Simulation summary

1. W (Im-3m), tungsten vacancy diffusion, matrix self-diffusion: r2SCAN (remark: not checked against measurements) migration barrier (in all three dimensions) 1.90 eV
2. fluorite-type CoSi2 (Fm-3m), Mg migration by the vacancy mechanism, path: the lowest for long-range travel, on Co's site, paired with a vacancy of Co: RPBE (remark: not checked against measurements) migration barrier 2.91 eV, migration volume (positive if pressure raises the barrier) 4.8 Å³, slope of the migration barrier with tensile biaxial strain in the (001) plane (minimum over orientations) -135 meV/%, slope of the migration barrier with tensile biaxial strain in the (001) plane (maximum over orientations) 12 meV/%, slope of the migration barrier with tensile strain under uniaxial stress along [100] (minimum over orientations) -43 meV/%, slope of the migration barrier with tensile strain under uniaxial stress along [100] (maximum over orientations) 47 meV/%
3. C (Fd-3m), interstitial arsenic (As_{i}) diffusion, path: the lowest for long-range travel, charge +1: HSE06 (remark: a change of spin could lower the barrier) migration barrier 8.40 eV
4. diffusion of the B interstitial or interstitialcy in bulk diamond-cubic Si, charge state 0: DD-PBE0 (remark: not checked against measurements; its electronic state is unsure) migration barrier 0.39 eV
5. zincblende SiC, silicon-vacancy-assisted migration of silicon-site germanium, path: the lowest for long-range travel, charge 0: PBEsol (remark: not checked against measurements) migration barrier 5.38 eV, migration volume (positive if pressure raises the barrier) 10.3 Å³, slope of the migration barrier with tensile biaxial strain in the (001) plane (minimum over orientations) -319 meV/%, slope of the migration barrier with tensile biaxial strain in the (001) plane (maximum over orientations) 75 meV/%, slope of the migration barrier with tensile strain under uniaxial stress along [110] (minimum over orientations) -170 meV/%, slope of the migration barrier with tensile strain under uniaxial stress along [110] (maximum over orientations) 87 meV/%
6. diffusion of the Al vacancy along the (10-14) twin boundary in corundum Al2O3, charge state -3: HSE06 (remark: not checked against measurements; no finite-size charge correction; the two grains differ in potential) migration barrier (along [-12-10]) 1.73 eV, migration barrier (along [-2021]) 2.12 eV, migration barrier in the easiest direction minus the bulk's -0.46 eV
7. Ti2N (P42/mnm), Al migration by the interstitial mechanism: RPBE on r2SCAN geometries (remark: not checked against measurements) migration barrier (along [001]) 0.10 eV, migration barrier (in all three dimensions) 2.10 eV, solution energy at the highest saddle (against bulk Al) 4.58 eV
8. Nb2N (P-31m), interstitial copper (Cu_{i}) diffusion: PBEsol on r2SCAN geometries (remark: not checked against measurements) migration barrier (within the (001) plane) 1.40 eV, upper bound on the migration barrier (in all three dimensions) 2.84 eV, solution energy at the highest saddle (against bulk Cu) 5.49 eV
9. Al adatom on Al-terminated D019 Al3Y(10-11), bulk-terminated, minimum-surface-energy termination: RPBE (remark: the same calculation in r2SCAN missed its lab check on pure metals' adatoms; this ideal face wouldn't be stable in equilibrium) migration barrier (along [010]) 0.76 eV, migration barrier (across [010]) 0.76 eV
10. wurtzite AlN (P63mc), Hf migration by the vacancy mechanism, path: the lowest for long-range travel, on Al's site, paired with a vacancy of Al, charge -2: HSE06 (remark: not checked against measurements) migration barrier 3.04 eV
11. Si surface vacancy on Fe2P-structured Pd2Si(0001) with mixed Pd–Si termination, bulk-terminated, minimum-surface-energy termination: r2SCAN (remark: this method missed its lab check on pure metals' adatoms; the crystal distorts easily, so it may depend on the cell) migration barrier 0.97 eV, activation energy of diffusion, formation plus migration (stoichiometric crystal at 300 °C) 1.80 eV
12. diffusion of the interstitial O in bulk θ-CuAl2: PBEsol (remark: not checked against measurements) migration barrier 1.18 eV